crystal & space group & case & theory & remark & result \\
\hline
hydroxylated bixbyite In$_2$O$_3$(111) surface with 3.4 bridging OH groups per nm² & - & In atom (in CH4InO; bonded to O and C, and to 2 O of the surface) of the adsorbed product of the step O-InMe2* + H2O → O-InMe(OH)* + CH4 (earlier: InMe3 binds at O-H and loses Me as CH4), coverage 0.56 per nm² & HSE06 ΔSCF on r2SCAN+rVV10 geometries & not checked against measurements; the product may have lower forms & core-level In 3d5/2 binding-energy shift (relative to In bonded to 3 C in gaseous InMe3) -1.21 eV \\
mercury-doped InP (F-43m) with a dopant concentration of 3.1×10²⁰ atoms/cm³ (1.56% of the indium replaced) & - & periodic array of neutral dopants, at the undoped r2SCAN+rVV10 lattice, no spin-orbit coupling & TASK on r2SCAN geometries & not checked against measurements & number of free holes per dopant 1 \\
AlClF2 adsorbed on Al-terminated NiAl(100) & - & - & rev-vdW-DF2 & this method missed its lab check & adsorption energy (negative if bound) -2.73 eV; formation energy (against Al(s), HCl(g), HF(g) and H2(g)) -6.21 eV \\
the reaction Ni(CH2CHCH2)2(g) + 4 SiH4(g) → NiSi2(s) + 2 SiH3CH2CHCH2(g) + 5 H2(g) & - & - & rev-vdW-DF2 & this method missed its lab check, putting depositions too far uphill & electronic reaction energy -2.67 eV; reaction free energy with each gas at 1 bar (200 °C) -3.84 eV; reaction free energy with each gas at 1 bar (300 °C) -4.06 eV; reaction free energy with each gas at 1 bar (400 °C) -4.31 eV \\
zincblende gallium monoarsenide & - & interstitial Ta atom, charge +1, spin 1, about C3v symmetry, nucleus: As with 4 Ga at 2.45 to 2.59 Å and 1 Ta at 2.89 Å, 2.89 Å from the atom with the most spin, mean of 3 alike & PBEsol on HSE06 geometries & - & quadrupole coupling eQVzz/h of ⁷⁵As 41.8 MHz; net spin on the atom (in its Voronoi cell) 0.048 electrons \\
adsorbate-free Ir(111) & - & N atom (bonded to 2 C and Ta, and to Ir of the surface; one of 3 alike) of intact adsorbed Ta(NMe2)5, coverage 0.98 per nm² & r2SCAN ΔSCF on r2SCAN+rVV10 geometries & not checked against measurements; partly dissociated, with a bond stretched by over 18% & core-level N 1s binding-energy shift (relative to N bonded to 2 C and Ta in gaseous Ta(NMe2)5, a mean over 5 such atoms, after adding the adsorbate-free surface's work function) 1.19 eV; initial-state part of the N 1s shift (relative to N bonded to 2 C and Ta in gaseous Ta(NMe2)5, a mean over 5 such atoms, after adding the adsorbate-free surface's work function) 3.50 eV; final-state (screening) part of the N 1s shift (relative to N bonded to 2 C and Ta in gaseous Ta(NMe2)5, a mean over 5 such atoms, after adding the adsorbate-free surface's work function) -2.31 eV \\
α-quartz silicon(IV) oxide & - & defect pair of a substitutional As impurity at the Si site and a Si vacancy, in its lowest form at each charge & HSE06 & the supercell may bias an open shell's anisotropy; depends on the cell's size; not checked against measurements & lowest principal value of the elastic dipole (positive if it expands the crystal) (charge 0) -24.9 eV; middle principal value of the elastic dipole (positive if it expands the crystal) (charge 0) 2.8 eV; highest principal value of the elastic dipole (positive if it expands the crystal) (charge 0) 9.4 eV \\
the reaction Al(N(CH3)2)3* + RuCl4* → Al(N(CH3)2)3Cl* + RuCl3* on Al/Ru-terminated RuAl(110) & - & - & optB88-vdW//rev-vdW-DF2 & the same calculation in rev-vdW-DF2 missed its lab check; further bonds break past the saddle & activation barrier from the separately adsorbed reactants 0.97 eV \\
near-interface O vacancy with both H and F added, for a-SiO$_2$ on a-InGaZnO$_4$ & - & 6.4 Å into the amorphous InGaZnO4 from interface 1 & HSE06 & one site in one model; a nearby site is lower; a lower state of another sort isn't counted; a lower structure may be missing; not checked against measurements & binding energy (positive if bound) relative to a free H atom and a free F atom (charge +2 before and after) 8.24 eV; binding energy (positive if bound) relative to a free H atom and a free F atom (Fermi level at the VBM of amorphous InGaZnO4) 8.24 eV; binding energy (positive if bound) relative to a free H atom and a free F atom (Fermi level at mid-gap of amorphous InGaZnO4) 8.24 eV; binding energy (positive if bound) relative to a free H atom and a free F atom (Fermi level at the CBM of amorphous InGaZnO4) 8.24 eV \\
Zn atom dissolved interstitially in amorphous Ta$_3$N$_5$ & - & charge +2, Fermi level at mid-gap, mean over cells' lowest sites & HSE06 on r2SCAN geometries & not checked against measurements; a learned potential made the glass & solution energy (against a free Zn atom) -3.04 eV \\
pre-reactive complex of the abstraction CrO$_2$Cl$_2$ + SiCl$_3$ → CrO$_2$Cl + SiCl$_4$ in the gas phase & - & doublet & PBE0-D3(BJ)//ωB97X-D3(BJ) & not checked against measurements & enthalpy at 298 K relative to the separated reactants -9.5 kJ/mol \\
fluorinated anatase TiO$_2$(101), with 5.2 terminal F and 5.2 bridging F per nm² & - & surface Ti atom (bonded to 2 F and 4 O, and to O of the adsorbate; 1.4 Å below the adsorbate-free surface's top heavy atom) beside intact adsorbed iPrOH, coverage 0.86 per nm² & r2SCAN+rVV10 & - & shortest bond length Ti-F 1.76 Å; longest bond length Ti-F 1.96 Å; shortest bond length Ti-O 1.89 Å; longest bond length Ti-O 2.23 Å; bond length Ti-O (to the adsorbate) 2.15 Å \\
amorphous In-Ga-Zn oxide (In:Ga:Zn = 1:3:2) & - & O atom (bonded to 3 Ga; 3.86 Å from the defect) at interstitial H (charge -1; as H on metal; nearest metals Zn at 1.6 Å, Ga at 1.9 Å, Ga at 2.7 Å, Zn at 2.7 Å and Zn at 3.6 Å) & HSE06 on r2SCAN geometries & such values missed their lab check; a learned potential made the glass; usually not the lowest form at this charge & quadrupole coupling C_Q of ¹⁷O 5.64 MHz \\
8-cation-layer free-standing (001) slab of α-PbO$_2$-structured GeO$_2$ (Pbcn) & - & indexed on a 4.3 × 5.3 × 4.8 Å cell, bare & one-shot HSE06 on r2SCAN+rVV10 orbitals and geometries & not checked against measurements; the k-mesh can miss a band edge & ionisation energy (mean of both faces) 9.95 eV; electron affinity (mean of both faces) 5.73 eV \\
amorphous 4:1:1 indium-gallium-zinc oxide & - & O atom (bonded to 2 Ga and 1 Zn; 3.08 Å from the defect) at an O vacancy holding one H (charge -1; as H on metal; the missing O was bonded to 1 In and 2 Ga; nearest metals Ga at 1.6 Å, In at 1.7 Å, Ga at 2.1 Å, In at 3.5 Å and In at 3.6 Å) & r²SCAN & not checked against measurements; a learned potential made the glass; it may ionize in a larger cell; metals trap two of the electrons, and in HSE06 such forms are almost never as stable as charge +1; without the cell's charged background, about 0.2 eV higher per unit of positive charge; with the core hole its sign may differ & initial-state O 1s binding-energy shift (relative to its element's mean in the defect-free film) 0.09 eV; initial-state O 1s binding-energy shift (relative to the same atom without the defect) -0.18 eV \\
one additional O atom incorporated in an amorphous Ru$_{50}$Zr$_{50}$ matrix & - & mean over cells, without zero-point energy & RPBE on rescaled r2SCAN geometries & not checked against measurements; a most stable site has a host atom moved to another place, and a lower one may have been missed; a learned potential made the glass & solution energy at the most stable site (per atom, from triplet O2 gas) -4.20 eV \\
rutile MgF2 & P42/mnm & vanadium (V, which isn't a vacancy) on Mg's site & HSE06 & this method missed its lab check & highest stable charge 2 e; lowest stable charge 0.00 e \\
reaction Rh(MeCp)(chd)* → Rh(chd)* + (MeCp)* on Rh(100) & - & chd: 1,3-cyclohexadiene & harmonic transition-state theory on optB88-vdW//rev-vdW-DF2 & the same calculation in rev-vdW-DF2 missed its lab check on barriers; the path may rise further; only an estimate, as no saddle converged & log10 of the backward rate constant in s⁻¹ (300 °C, per site at unit coverages) -14.1; log10 of the reaction probability per collision from the gas (300 °C) 0.0 \\
β-Si3N4(0001) with 6.0 NH2 and 6.0 NH per nm² & - & C atom (in a molecule with no bond to the surface; bonded to H, 2 C and Hf; one of 5 alike) of intact adsorbed HfCp(NMe2)3, coverage 0.67 per nm² & r2SCAN+rVV10 & - & bond length C-H 1.08 Å; shortest bond length C-C 1.41 Å; longest bond length C-C 1.42 Å; bond length C-Hf 2.56 Å; height above the adsorbate-free surface's top heavy atom 4.6 Å \\
titanium monosilicide & Pnma & migration of the Ni interstitial, axes b < c < a & r²SCAN & not checked against measurements & migration barrier (along [010]) 2.06 eV; migration barrier (in all three dimensions) 2.26 eV; solution energy at the highest saddle (against bulk Ni) 3.49 eV \\
amorphous InGaO_x (In/Ga = 2/1) & - & O atom (neighbours Ga at 1.84 Å (which has 4 O), Ga at 1.89 Å (4 O), In at 2.18 Å (5 O); 3.05 Å from the defect) at an O vacancy holding one H (charge -1; as H on metal; the missing O was bonded to 1 In and 2 Ga; nearest metals In at 1.5 Å, Ga at 2.1 Å, Ga at 2.1 Å, In at 3.2 Å and Ga at 3.4 Å) & HSE06 on r2SCAN geometries & such values missed their lab check; a learned potential made the glass; the structure isn't a minimum in HSE06; it may ionize in a larger cell; metals trap two of the electrons, and in HSE06 such forms are almost never as stable as charge +1 & quadrupole coupling C_Q of ¹⁷O 5.33 MHz; field-gradient asymmetry η 0.32 \\
aqueous reaction in which a water molecule, assisted by NH$_3$, cleaves the Si-H bond of SiF$_3$-H & - & 3 further explicit waters, etchant at 1 mol/L, associative path & ωB97M-V/SMD//B3LYP-D4 & this method missed its lab check & electronic energy of the reactant complex relative to the separated reactants -19.4 kJ/mol; electronic energy of the first intermediate relative to the separated reactants (adduct) -112.2 kJ/mol; electronic energy of the second transition state relative to the separated reactants (Si-O forms) -74.3 kJ/mol; electronic energy of the second intermediate relative to the separated reactants (adduct) -83.8 kJ/mol; electronic energy of the third transition state relative to the separated reactants (Si-H breaks and 3 H transfers) -13.4 kJ/mol; electronic energy of the product complex relative to the separated reactants -171.8 kJ/mol \\
amorphous In-Ga-Zn oxide (In:Ga:Zn = 2:3:1) & - & O atom (neighbours Ga at 1.82 Å (which has 4 O), In at 2.06 Å (6 O), In at 2.20 Å (4 O); 2.41 Å from the defect) at an O vacancy with one H 2.6 Å away (charge -1; as H on metal; the missing O was bonded to 3 In; the metals nearest to the vacant site are In at 1.5 Å, In at 2.0 Å, In at 2.3 Å, Ga at 3.1 Å and Zn at 3.2 Å) & LAK ΔSCF on r2SCAN geometries & not checked against measurements; a learned potential made the glass; metals trap two of the electrons, and in HSE06 such forms are almost never as stable as charge +1; without the cell's charged background, about 0.2 eV higher per unit of positive charge & core-level O 1s binding-energy shift (relative to its element's mean in the defect-free film) -0.76 eV \\
Al$_2$Te$_3$ monolayer in the α-In$_2$Se$_3$ structural family & - & relaxed from a polar start, fourfold metal below and sixfold above & r²SCAN & not checked against measurements & valence band maximum relative to the vacuum above -5.870 eV; conduction band minimum relative to the vacuum above -4.651 eV \\